Simulation summary

MACE-MPA-0 (machine-learned potential) run on hafnium niobium oxide HfNb3O8 (space group Immm, No. 71) finished: Hill-averaged shear modulus GH = 75.36 GPa, aggregate Young's modulus Y (VRH) = 203.3 GPa, ν (Hill average) = 0.349, longitudinal wave speed cL in a polycrystal = 7.053 km/s, polycrystalline shear wave velocity = 3.398 km/s, Debye temperature from elastic wave velocities = 491.2 K
DFT-PBEsol run on Ti-Cu-Sn compound Ti10CuSn6 (space group P-31m, No. 162), strained +4.5% in shear between [1-100] and [11-20] finished: density of states within about 0.4 eV of the Fermi energy = 0.959 states/eV per atom, strain energy Es = 4.531 meV/atom, shearing stress (τ) = 2.034 GPa